{"formula": "At2 Sn1", "case": "2D slab", "xc": "HSE06", "IP [eV]": 5.8}
{"formula": "Au1 Ni1 Si2 Zr1", "sg": "I-4m2", "xc": "PBEsol+DMFT", "max. long-lived d moment (PM state) [μB]": 0.036, "maximum short-time (τ = 0) d-shell moment [μB]": 0.940, "quasiparticle mass renormalisation": 1.083}
{"formula": "Ge1 O4 Ti1", "sg": "P-421m", "case": "2:2 superlattice", "xc": "TASK", "median energy of optical excitations [eV]": 7.885}
{"formula": "Pd1 Ta1 V1", "sg": "P4mm", "case": "1:1 superlattice", "xc": "r2SCAN", "ρ_calc [g/cm^3]": 12.12, "mean nearest-neighbour (NN) spacing [Å]": 2.664, "lattice parameter a [Å]": 3.169, "length of lattice vector c [Å]": 9.234, "mean Ta–neighbor distance (14 nearest neighbors) [Å]": 2.905, "mean V–neighbor distance (14 nearest neighbors) [Å]": 2.891}
{"formula": "Co1 Ge4 La2 Pd1 Si2", "sg": "P4mm", "case": "2:2 superlattice", "xc": "HISS+SOC", "density of states N(E) averaged over approximately EF ± 0.4 eV [states/eV per atom]": 0.250}
{"formula": "Ir3 Nb2 Ru3", "sg": "P-6m2", "case": "1:1 superlattice", "xc": "MACE-MPA-0 (machine-learned potential)", "ΔEf [eV per atom]": -0.4}
{"formula": "Co2 Cu1 Pd1 Pt1 Si1", "sg": "Pmm2", "case": "3:3 superlattice", "xc": "PBEsol", "V/N [A^3/atom]": 14}
{"formula": "Ac2 Cl1 F1 H2 I2", "sg": "R3m", "case": "2:2 superlattice", "xc": "HSE03", "computed E_gap [eV]": 2.1}